PBEsol run on Na₅NiSN₂ (P4/mmm, #123) finished: cell volume per atom = 19.5 Å3/atom